{"formula": "amorphous In2O3", "case": "In atom (bonded to 6 O; 3.83 Å from the defect) at interstitial H (charge -1; as a hydroxyl; nearest metals In at 2.7 Å, In at 2.8 Å, In at 2.9 Å, In at 3.2 Å and In at 3.7 Å)", "xc": "HSE06 on r2SCAN geometries", "remark": "such values missed their lab check, which had only other elements; a learned potential made the glass; metals trap two of the electrons, and in HSE06 such forms are almost never as stable as charge +1; the sign means little, as η is near 1", "nuclear quadrupole interaction constant C_Q(¹¹⁵In) [MHz]": 249}
{"formula": "reaction SiN(CH3)2* → N(CH3)2* + Si* on Mo/Si-terminated tetragonal MoSi2(110)", "xc": "rev-vdW-DF2", "remark": "this method missed its lab check", "activation barrier relative to the adsorbed reactant [eV]": 0.60}
{"formula": "bare (111) surface of cubic bixbyite Y2O3", "case": "surface Y atom (bonded to 5 O, and to 2 O of the adsorbate; 1.1 Å below the adsorbate-free surface's top heavy atom) beside reacted hexafluoroacetylacetone (enol) (split into C5HF6O2 (on Y) and H (on O)), coverage 0.52 per nm²", "xc": "r2SCAN ΔSCF on r2SCAN+rVV10 geometries", "remark": "its lab check passed, but had no case like this; other products may be lower; less sure for a transition metal in a compound", "Y 3d5/2 core-level shift with respect to the substrate line [eV]": 0.32, "initial-state contribution to the Y 3d5/2 core-level shift relative to the substrate peak [eV]": 0.23, "final-state term of ΔEB(Y 3d5/2) relative to the substrate peak [eV]": 0.09}
{"formula": "step CH3OH* + O* → CH3O* + OH* on Ru(10-15) with a preadsorbed O coverage of 8.9 nm⁻²", "case": "1.35 nm² cell", "xc": "r2SCAN+rVV10//rev-vdW-DF2", "remark": "not checked against measurements; the layer rearranges into a higher form than its reference, and a lower one may exist; the search may have missed a lower arrangement of the layer", "energy change of the surface reaction, each species adsorbed on its own [eV]": -0.33}
{"formula": "reaction Pt(CH3)2(Cp)* → Pt(CH3)(Cp)* + CH3* on Si-terminated PtSi(011) (axes b < a < c)", "xc": "harmonic transition-state theory on optB88-vdW//rev-vdW-DF2", "remark": "the same calculation in rev-vdW-DF2 missed its lab check on barriers; the surface itself rearranges", "log10 of the site-normalized backward rate constant in s⁻¹ at unit coverages, 300 °C": -1.8}
{"formula": "amorphous multicomponent oxide with In, Ga and Zn cations in a mole ratio of 3:2:1", "case": "O atom (bonded to 2 In and 1 Ga; 2.35 Å from the defect) at an O vacancy holding one H (charge -1; as H on metal; the missing O was bonded to 1 In and 2 Ga; nearest metals Ga at 1.8 Å, In at 2.4 Å, Ga at 2.8 Å, In at 3.4 Å and Ga at 3.5 Å)", "xc": "r²SCAN", "remark": "such values missed their lab check; a learned potential made the glass; it may ionize in a larger cell; metals trap two of the electrons, and in HSE06 such forms are almost never as stable as charge +1", "electric quadrupole coupling constant C_Q of the O-17 nucleus [MHz]": 5.87, "η (EFG)": 0.42}
{"formula": "cubic OsSi", "sg": "#221", "case": "free-standing [111] NW (diameter 0.94 nm), 28 atoms per repeat, as Os14Si14", "xc": "r²SCAN", "bond deficit of the ideal cut normalised to the bulk bond count (r_cut = 3.05 Å) [%]": 27, "fraction of atoms with CN < CN_bulk in the ideal bulk-truncated structure [%]": 71}
{"formula": "amorphous Ga-Zn mixed oxide with a molar Ga-to-Zn ratio of 5:1", "case": "Ga atom (neighbours O at 1.79, 1.79, 1.88 and 1.95 Å; nearest metal Ga at 2.62 Å; 2.44 Å from the defect) at an O vacancy (charge +2; the missing O was bonded to 2 Ga and 1 Zn; nearest metals Zn at 2.1 Å, Ga at 2.4 Å, Ga at 2.6 Å, Ga at 2.9 Å and Ga at 3.2 Å)", "xc": "LAK ΔSCF on r2SCAN geometries", "remark": "not checked against measurements; a learned potential made the glass; without the cell's charged background, about 0.2 eV higher per unit of positive charge", "Ga 2p BE shift vs. mean Ga BE of the defect-free film [eV]": 0.57}
{"formula": "amorphous In-Zn mixed oxide with a molar In-to-Zn ratio of 2:1", "case": "O atom (bonded to 2 In and 2 Zn; 2.19 Å from the defect) at interstitial H (charge -1; as a hydroxyl; nearest metals Zn at 2.5 Å, Zn at 2.6 Å, Zn at 2.6 Å, In at 2.7 Å and In at 2.8 Å)", "xc": "LAK on r2SCAN geometries", "remark": "such values missed their lab check; a learned potential made the glass; it may ionize in a larger cell; metals trap two of the electrons, and in HSE06 such forms are almost never as stable as charge +1; the sign means little, as η is near 1", "electric quadrupole coupling constant C_Q of the O-17 nucleus [MHz]": -2.89}
{"formula": "monoclinic HfO2", "sg": "#14", "case": "Ti–vacancy complex (Ti_Hf–V_O), on the O site with 3 Hf neighbours at a mean 2.08 Å, net spin 0 μB at charge +2 and 1 μB at charge +1", "xc": "DD-r2SCAN", "remark": "the host also self-traps holes; such values missed their lab check", "emission linewidth at 0 K for hole capture by the +1 charge state [eV]": 0.57}
{"formula": "3C-SiC", "case": "Fe on the Si site (Fe_Si), 3C polytype, charge +1, spin 1/2, about D2d symmetry, nucleus: Si with 4 C at 1.88 to 1.89 Å, 4.36 Å from the atom with the most spin, mean of 2 alike", "xc": "HSE06", "remark": "the ground state is unsure; may be spin-contaminated", "local spin population from Voronoi analysis [electrons]": 0.000}
{"formula": "Si–H bond of the SiGe model cluster SiH2(GeH3)–H oxidized by aqueous H2O2 in the presence of HF", "case": "3 further explicit waters, etchant at 1 mol/L, its parts already together, multistep oxidation", "xc": "LC-ωPBE-D3(BJ)/SMD//B3LYP-D4", "remark": "this method missed its lab check", "ΔGRC relative to isolated reactants (T = 25 °C) [kJ mol⁻¹]": 23.1, "free energy of activation from the separated reactants to the first transition state at 25 °C (Si–O bond formation with 4 hydrogen transfers) [kJ mol⁻¹]": 116.9, "free energy of the adduct intermediate relative to the isolated reactants at 25 °C [kJ mol⁻¹]": 111.9, "TS2 free energy at 25 °C referenced to infinitely separated reactants (H-O bond making, Si-H and O-O bond breaking) [kJ mol⁻¹]": 160.1, "product-complex free energy at 25 °C, referenced to the free reactants [kJ mol⁻¹]": -401.2}